Calculated properties

compound, space group, case, theory, remark, result
V8Cr, I4/mmm, "(100) surface, 8.8 Å film", r2SCAN meta-GGA, -, electron work function 3.79 eV
Nb8Ru, I4/mmm, -, PET-OMat-S (machine-learned potential), -, E_f -0.11 eV atom⁻¹
CrRu3, Pmmn, -, PBEsol+DMFT, -, largest long-lived d-shell local moment in the paramagnetic state 0.393 μ_B; max. instantaneous d moment 2.115 μ_B; m*/m_band 1.264
hcp Ag, #194, -, vdW-DF2, -, D(E) averaged from about 0.4 eV below to about 0.4 eV above E_F 0.278 states/eV per atom
ordered In0.5Ga0.5P0.25Sb0.75, #8, "neutral P-on-Sb antisite defect (PSb) (site 6 of 6), 48-atom supercell, referenced to the pure elements", GGA-PBEsol, -, formation energy -0.09 eV
HfS, #109, -, PET-OMat-S (machine-learned potential), -, E_f -1.45 eV atom⁻¹
CV2, -, "(110) film, thickness ~7 Å, Mo replacing the outermost V atoms", HSE06 hybrid DFT, -, calculated band gap E_g 0.00 eV
NiAgCu2, #123, "neutral Ni-on-Cu antisite defect (NiCu), 32-atom supercell, referenced to the pure elements", BLYP, doubtful: it includes the strain energy of another functional's geometry, formation energy 0.17 eV
Cs2HgClBr3(100) surface, #71, thickness t = 8.2 Å, HSE06 hybrid DFT, -, mean NN distance 2.952 angstrom; distance between the top and bottom atomic planes of the slab 6.012 angstrom; minimum interatomic distance 2.594 angstrom
Fe4Co2Pt5Ni5, #38, "Pd replacing Pt (PdPt) (next to 2 Co, 4 Fe, 2 Ni and 4 Pt), substitution level 1/10", r²SCAN+rVV10, -, D(E) averaged from about 0.4 eV below to about 0.4 eV above E_F 0.559 states/eV per atom; DOS spin polarization near E_F -43.41 %; cell spin magnetic moment 43.79 μ_B; largest local spin magnetic moment μ_spin 3.340 μ_B
BaPtGe3, #107, -, r2SCAN meta-GGA, -, D(E) averaged from about 0.2 eV below to about 0.2 eV above E_F 0.344 states/eV per atom
Hg3Zn3S2Se4, #156, "neutral Hg-on-Zn antisite defect (HgZn) (site 3 of 3), 48-atom supercell, referenced to the pure elements", DFT-LDA, doubtful: it includes the strain energy of another functional's geometry, formation energy 0.80 eV
Ta4Al2CN, P-3m1, "P substituting for N, 1 in 4", WC, -, D(E) averaged from about 0.4 eV below to about 0.4 eV above E_F 0.330 states/eV per atom
TaCoNiSi3, #160, -, SOGGA, doubtful: it includes the strain energy of another functional's geometry, E_f -0.54 eV atom⁻¹
ordered K0.2Na0.8I(100) surface, #71, thickness t = 6.9 Å, HSE12, doubtful: it includes the strain energy of another functional's geometry, surface energy 0.21 J/m2
WNbS4, #187, -, GGA-PBEsol, -, D(E) averaged from about 0.4 eV below to about 0.4 eV above E_F 0.372 states/eV per atom
Tl2SeI4(101) surface, #139, thickness t = 5.9 Å, HSE06 hybrid DFT, -, calculated band gap E_g 2.32 eV
MnPd5, #12, -, PET-OMat-S (machine-learned potential), not the ground state, Debye temperature (elastic) 285.8 K
Y2IrNi3Ga4, #115, "neutral Ga vacancy defect (VGa) (site 3 of 3), 30-atom supercell, referenced to the pure elements", MACE-MPA-0 (machine-learned potential), -, formation energy 1.75 eV
HCrO2, #9, -, GGA-PBEsol, doubtful: it relaxed to a cell whose proportions differ from the given one's by over 8%, largest local spin magnetic moment μ_spin 2.393 μ_B
HgSnAs2, #122, -, CAM-B3LYP, doubtful, calculated maximum gap around the Fermi energy 1.039 eV; calculated gap between the highest occupied and lowest unoccupied levels 1.039 eV
Pd4AuZn5, P4/mmm, "(110) surface, 6.1 Å film", HSE06 hybrid DFT, -, electron work function 4.45 eV
L12 TiPt3, Pm-3m, "Nb substituting for Ti, 1 in 8", HSE06 hybrid DFT, -, substitutional energy 1.41 eV
BeZnS2, -, "(010) film, film thickness ~7 Å, {110}-oriented with respect to the parent cubic axes, Se in place of the outermost S", vdW-DF3-opt2, -, ionization potential (IP) 6.14 eV